Simulation summary

compound & case & method & remark & E_seg,min (from a bulk Cu substitutional site, negative if bound) [eV] \\
\hline
grain-boundary In in fcc Cu (Σ7 twist, (111) plane) & 1 solute atom per 1.16 nm² & RPBE & the same calculation in r2SCAN missed its lab check & -0.22 \\